Task: estimate the DFT-PBEsol result for rubidium iron selenide (RbFeSe2) [I-4m2] (remark: not the ground state).
Answer: total magnetic moment per atom 0.32 μB per atom

Task: estimate the PET-OMat-S (machine-learned potential) result for tungsten chromium boride (WCrB2) [Amm2].
Answer: lowest ω_opt(Γ) (< 0 if imaginary) 216.5 1/cm

Q: What does DFT-PBEsol give for CdPbGe2P4 [I-4] (remark: doubtful: the cell and its end members may not have kept one structure)?
A: The energy relative to the composition-weighted average of CdGeP2 and PbGeP2 in their I-42d forms is 77.61 meV per atom.

Task: estimate the DFT-r2SCAN result for Al3BN4 [P-43m] (biaxially strained by +0.5% in the (110) plane).
Answer: atomic volume 9.3 Å³/atom

Task: estimate the optB88-vdW result for the Hf-Ag-Cu compound Hf2AgCu [P4/mmm].
Answer: electronic DOS in a window of about ±0.2 eV centered on the Fermi energy 1.082 states/eV per atom and Fermi velocity averaged over the Fermi surface 3.999 10⁵ m/s

Q: What does HSE12s give for Heusler TaNi2Ga (remark: without LO-TO splitting)?
A: The highest-frequency Γ mode without LO–TO splitting is 200 1/cm.

Task: estimate the vdW-DF2 result for the Hf-Zr-Mo-Co compound HfZrMoCo [P4mm].
Answer: total magnetic moment per atom 0.10 μB per atom

Q: What does PET-MAD-S 1.6 (machine-learned potential) give for the La-Zr-Zn compound La2Zr3Zn2 [R3m]?
A: The VRH shear modulus G is 17.60 GPa, the modulus of elasticity (Hill average) is 47.72 GPa, the elastic stiffness c11 is 99.29 GPa, the elastic stiffness c12 is 47.62 GPa, the elastic stiffness c13 is 31.42 GPa and the elastic stiffness c33 is 83.13 GPa.

Task: estimate the DFT-PBEsol result for sodium scandium sulfide (NaScS2) [R3m].
Answer: static refractive index n(0) averaged over directions 2.505 and extraordinary minus ordinary refractive index -0.457

Q: What does DD-PBE0 give for potassium copper phosphide (K3Cu3P2) [R-3m] (external pressure of 2 GPa)?
A: The calculated band gap Eg is 2.11 eV.

Q: What does DFT-HSE06 give for calcium molybdenum oxide (CaMo2O5) [P21/m] (biaxially strained by +1.5% in the (100) plane) (remark: doubtful: the cell isn't fully relaxed)?
A: The atomic volume is 13.1 Å³/atom.

Task: estimate the DFT-PBEsol result for Ga4N3As [P3m1] (-1.5% axial strain in the [1-100] direction).
Answer: lowest ω_opt(Γ) (< 0 if imaginary) 46.76 1/cm

Task: estimate the DFT-HSE06 result for AgCuCdSnS4 [I-4].
Answer: calculated direct band gap 1.109 eV

Q: What does DFT-r2SCAN give for InAlS3 [R3c] (-3% uniaxial strain along [0001]) (remark: without LO-TO splitting)?
A: The highest-frequency Γ mode without LO–TO splitting is 381 1/cm.

Task: estimate the DFT (LDA) result for magnesium zinc telluride (MgZn4Te5) [I-4m2].
Answer: formation enthalpy -0.47 eV atom⁻¹

Q: What does DD-r2SCANH give for gallium aluminum nitride (GaAlN2) [R3m] (biaxially strained by +3.6% in the (0001) plane)?
A: The calculated direct band gap is 3.913 eV.

Task: estimate the SCAN0 result for scandium gallium aluminum nitride (ScGaAl2N4) [P2/m].
Answer: calculated direct band gap 4.153 eV

Task: estimate the DFT-HSE06 result for the Zr-Cu-Al compound ZrCuAl2 [P4/mmm].
Answer: Debye temperature derived from elastic moduli 493.3 K

Q: What does DFT (LDA) give for the Zr-Au-Zn compound Zr3AuZn2 [P4mm]?
A: The formation enthalpy is -0.30 eV atom⁻¹.

Q: What does optB88-vdW give for HfTiZr2S6Se2 [Cm] (remark: doubtful)?
A: The electron effective mass m* is 0.58 m0.

Task: estimate the LAK result for L12 Mn3Ge (+2.4% axial strain in the [001] direction) (remark: doubtful).
Answer: elastic strain energy 1.042 meV per atom and σ (uniaxial, tension positive) 1.210 GPa

Task: estimate the HISS result for ruthenium platinum oxide (RuPtO4) [Cmmm] (biaxially strained by +1.2% in the (001) plane).
Answer: elastic strain energy 4.595 meV per atom and average of the two in-plane principal stresses (tension taken as positive) 5.852 GPa

Q: What does r2SCAN+SOC give for the Au-Cu-Sn compound Au2CuSn [P4/mmm]?
A: The formation enthalpy is 0.04 eV atom⁻¹.

Task: estimate the revTPSS result for YCu3As2 [P-3m1].
Answer: electronic DOS in a window of about ±0.2 eV centered on the Fermi energy 0.086 states/eV per atom

Task: estimate the DFT-r2SCAN result for cesium tin zinc telluride (Cs2SnZn2Te4) [C2/m] (remark: without LO-TO splitting).
Answer: highest-frequency Γ mode without LO–TO splitting 193 1/cm

Q: What does DFT-r2SCAN give for Rb2TlAsO4 [Imm2]?
A: The atomic volume is 20.3 Å³/atom.

Q: What does r2SCAN+SOC give for InAl3SbAs3 [P3m1]?
A: The calculated band gap Eg is 0.74 eV.

Q: What does DFT-r2SCAN give for the Pd-Cu-In-Sn compound Pd2Cu2InSn [I4mm] (biaxially strained by +1.6% in the (110) plane)?
A: The lowest ω_opt(Γ) (< 0 if imaginary) is 67.17 1/cm.

In the lab, Cs2LiYBr6 (Fm-3m) shows a band gap of 5.7 eV.
Q: What does SCAN give for elpasolite Cs2LiYBr6?
A: The calculated band gap Eg is 4.59 eV.

Task: estimate the HISS result for the Sc-Ti-V-Ni compound Sc4TiVNi6 [C2/m] (external pressure of 5 GPa).
Answer: calculated band gap Eg 0.00 eV

Q: What does PET-MAD-S 1.6 (machine-learned potential) give for silver bismuth selenide (AgBiSe) [Pnma]?
A: The atomic volume is 30.5 Å³/atom.

Q: What does DFT-HSE06 give for barium zinc oxide (BaZnO2) [Cmcm] (external pressure of 8 GPa)?
A: The volumetric mass density is 6.738 g/cm^3, the average nearest-neighbor distance is 2.134 Å and the average nearest-neighbor distance at the 7-coordinate Ba site is 2.733 Å.